Computed values

amorphous Si₃N₄, surface groups: 4.3 NH₂/nm² + 4.3 NH/nm², tricarbonyl(cycloheptatriene)molybdenum adsorbed on a full inhibitor layer of acetic acid (bound by AcOH + NH2* → C2H3O2* + NH3; 4.3 per nm²), less one molecule per cell,, 1.16 nm² periodic slab, gas held at 10 Pa by transition-state theory on HSE06-D3(BJ)//r²SCAN+rVV10 (remark: not checked against measurements; one patch of a glass that a learned potential made; the slab has a lower form; with estimated vibrations) -> log₁₀ of the equilibrium fractional surface coverage of the undissociated molecule at 250 °C, reactions excluded -6.3
amorphous MoO₃, OH coverage 4.1 nm⁻² (native MoOx model), MoOCl4 adsorbed, 1.46 nm² periodic slab, gas held at 10 Pa by transition-state theory on HSE06-D3(BJ)//r²SCAN+rVV10 (remark: not checked against measurements; one patch of a glass that a learned potential made) -> log₁₀ of the equilibrium fractional surface coverage of the undissociated molecule at 250 °C, reactions excluded -4.5
Cu(111) (clean surface), RuO4 adsorbed on a full inhibitor layer of (dimethylamino)dimethyl(octyl)silane (bound by SiMe2(nOct)(NMe2) → SiC12H28N* + ½ H2; 1.3 per nm²), 1.48 nm² periodic slab, gas held at 10 Pa by transition-state theory on rev-vdW-DF2//r²SCAN+rVV10 (remark: not checked against measurements; with estimated vibrations) -> log₁₀ of the equilibrium fractional surface coverage of the undissociated molecule at 250 °C, reactions excluded 0.0
amorphous SiO₂ with a methylated surface, used as a model of SiOCH, having 2.8 Si-CH₃ and 1.4 OH per square nanometer, tricarbonyl(2,3-dimethylbutadiene)ruthenium adsorbed on a full inhibitor layer of bis(dimethylamino)dimethylsilane (bound by SiMe2(NMe2)2 + H* → SiC4H12N* + C2H7N; 0.7 per nm²), 1.45 nm² periodic slab, gas held at 10 Pa by transition-state theory on rev-vdW-DF2//r²SCAN+rVV10 (remark: not checked against measurements; one patch of a glass that a learned potential made; the slab may have a lower form; with estimated vibrations) -> log₁₀ of the equilibrium fractional surface coverage of the undissociated molecule at 250 °C, reactions excluded -10.2